First-principles data

| compound | symmetry | functional | remark | result |
|---|---|---|---|---|
| Nb3Y11O24 | P1 | r²SCAN | signs depend on the cell's orientation | second-harmonic coefficient (d13) 0.11 pm/V; second-harmonic coefficient (d16) -0.05 pm/V; second-harmonic coefficient (d31) 0.04 pm/V; second-harmonic coefficient (d14) 0.00 pm/V |
| Sm4Na5Si4O16F | I-4 | r²SCAN | signs depend on the cell's orientation | second-harmonic coefficient (d31) -0.21 pm/V; second-harmonic coefficient (d14) -0.01 pm/V |
| NbO(PO4) | Pna21 | r²SCAN | signs depend on the cell's orientation | second-harmonic coefficient (d32) -0.57 pm/V; second-harmonic coefficient (d31) -0.40 pm/V; second-harmonic coefficient (d33) 0.02 pm/V |
| Ba4Nb2TeO12 | R3m | r²SCAN | signs depend on the cell's orientation | second-harmonic coefficient (d33) 3.54 pm/V; second-harmonic coefficient (d22) -1.79 pm/V; second-harmonic coefficient (d31) 1.60 pm/V |
| GaAl4P5 | Imm2 | r²SCAN | signs depend on the cell's orientation | second-harmonic coefficient (d31) 20.9 pm/V; second-harmonic coefficient (d32) -20.1 pm/V; second-harmonic coefficient (d33) 0.46 pm/V |
| Mg2SiSe4 | I-42m | r²SCAN | signs depend on the cell's orientation | second-harmonic coefficient (d14) 8.10 pm/V |
| BiBa4PO | I4mm | r²SCAN | signs depend on the cell's orientation | second-harmonic coefficient (d33) 38.8 pm/V; second-harmonic coefficient (d31) -14.5 pm/V |
| InMgCuTe3 | Cm | r²SCAN | signs depend on the cell's orientation | second-harmonic coefficient (d32) 89.7 pm/V; second-harmonic coefficient (d11) 84.3 pm/V; second-harmonic coefficient (d12) -76.0 pm/V; second-harmonic coefficient (d13) -55.0 pm/V; second-harmonic coefficient (d33) -25.8 pm/V; second-harmonic coefficient (d31) 10.3 pm/V |
| chalcopyrite ZnGeP2 | - | r²SCAN | signs depend on the cell's orientation | second-harmonic coefficient (d14) 83.1 pm/V |
| GeO | Pmn21 | r²SCAN | signs depend on the cell's orientation | second-harmonic coefficient (d33) 25.2 pm/V; second-harmonic coefficient (d32) 20.6 pm/V; second-harmonic coefficient (d31) -5.83 pm/V |
| ScBiO3 | R3c | r²SCAN | signs depend on the cell's orientation | second-harmonic coefficient (d33) -7.31 pm/V; second-harmonic coefficient (d31) -6.23 pm/V; second-harmonic coefficient (d22) 0.14 pm/V |
| AlAg2AsS4 | P1 | r²SCAN | signs depend on the cell's orientation | second-harmonic coefficient (d22) -43.1 pm/V; second-harmonic coefficient (d14) 26.6 pm/V; second-harmonic coefficient (d31) -11.3 pm/V; second-harmonic coefficient (d23) -10.3 pm/V; second-harmonic coefficient (d12) -9.59 pm/V; second-harmonic coefficient (d32) 9.32 pm/V |
| ZnBeS2 | I-42d | r²SCAN | signs depend on the cell's orientation | second-harmonic coefficient (d14) 5.96 pm/V |
| ZrTaP3O12 | R3c | r²SCAN | signs depend on the cell's orientation | second-harmonic coefficient (d33) -1.04 pm/V; second-harmonic coefficient (d22) 0.53 pm/V; second-harmonic coefficient (d31) 0.24 pm/V |
| Sb3AsS6 | Cmc21 | r²SCAN | signs depend on the cell's orientation | second-harmonic coefficient (d32) -32.2 pm/V; second-harmonic coefficient (d33) -29.2 pm/V; second-harmonic coefficient (d31) -28.5 pm/V |
| half-Heusler TaCoSn | F-43m | r²SCAN | signs depend on the cell's orientation | second-harmonic coefficient (d14) 66.9 pm/V |
| SnRhNb | F-43m | r²SCAN | signs depend on the cell's orientation | second-harmonic coefficient (d14) 174 pm/V |
| ferroelectric orthorhombic ZrO2 | - | r²SCAN | signs depend on the cell's orientation | second-harmonic coefficient (d33) 9.82 pm/V; second-harmonic coefficient (d31) -5.78 pm/V; second-harmonic coefficient (d32) -3.29 pm/V |
| NbAg3Se4 | P-43m | r²SCAN | signs depend on the cell's orientation | second-harmonic coefficient (d14) -3.98 pm/V |
| NaBe2BO3F2 | C2 | r²SCAN | signs depend on the cell's orientation | second-harmonic coefficient (d22) 0.58 pm/V; second-harmonic coefficient (d23) -0.47 pm/V; second-harmonic coefficient (d14) 0.23 pm/V; second-harmonic coefficient (d16) -0.08 pm/V |
| In2HgSe4 | I-4 | r²SCAN | signs depend on the cell's orientation | second-harmonic coefficient (d14) 63.3 pm/V; second-harmonic coefficient (d31) -8.74 pm/V |
| In2Na2SiS6 | Cc | r²SCAN | signs depend on the cell's orientation | second-harmonic coefficient (d33) -5.49 pm/V; second-harmonic coefficient (d11) 4.22 pm/V; second-harmonic coefficient (d13) -4.16 pm/V; second-harmonic coefficient (d31) 2.12 pm/V; second-harmonic coefficient (d32) 1.92 pm/V; second-harmonic coefficient (d12) -0.97 pm/V |
| CdAg4Si2S7 | Cc | r²SCAN | signs depend on the cell's orientation | second-harmonic coefficient (d33) -15.7 pm/V; second-harmonic coefficient (d11) 15.3 pm/V; second-harmonic coefficient (d31) 7.85 pm/V; second-harmonic coefficient (d12) -7.71 pm/V; second-harmonic coefficient (d32) -0.33 pm/V; second-harmonic coefficient (d13) 0.20 pm/V |
| PdSi3P4 | I-42m | r²SCAN | signs depend on the cell's orientation | second-harmonic coefficient (d14) -20.7 pm/V |